Simulation summary

We ran r2SCAN on orthorhombic Cu3GaS4 in P2221, orthorhombic and found that its energy of formation is -0.50 eV per atom.

When cubic Sr7LaO8 in Fm-3m, cubic (spin-orbit: if heavy) is calculated with phonons alone in r²SCAN, at 300 K, the phonon-limited resistivity at 300 K is 37.39 μΩ cm and the mean free path of electrons at 300 K in r2SCAN, with any correction for spin-orbit coupling is 9.7 nm.

We ran HSE06 on rhombohedral W5Se4S6 in R3m, rhombohedral and found that its theoretical least direct gap is 1.30 eV.

We ran r2SCAN on L10 TiIr and found that its energy of formation is -0.93 eV per atom.

When stannite Cu2ZnGeSe4 in I-42m, tetragonal is calculated with Boltzmann equation in r²SCAN (remark: without scattering by electrons), the ratio of the best direction's lattice thermal conductivity to the worst's at 300 K by the Boltzmann equation in r2SCAN is 1.15, the lattice thermal conductivity in its worst direction at 300 K by the Boltzmann equation in r2SCAN is 6.36 W/(m K) and the mean lattice thermal conductivity in r2SCAN at 300 K is 7 W/(m K). Experimentally, Cu2ZnGeSe4 (phase not stated) has a thermal conductivity of 3.21 W/(m K) (300 K).

We ran HSE06 on monoclinic CaLu2O4 in P2/m, monoclinic and found that its electronic permittivity is 3.35, its lowest optical vibration at Γ is 47 cm⁻¹ and its highest vibration at Γ, with the longitudinal shift is 585 cm⁻¹.

When orthorhombic HoScHg in Pnma, orthorhombic is calculated with r2SCAN, the density is 9.25 g/cm³, the energy above competing phases is -1 meV/atom and the states at Fermi level is 0.29 per eV per atom.

When Be2(BO3)(OH) in Pbca is calculated with GW (G₀W₀@r²SCAN), the theoretical band gap is 9.43 eV.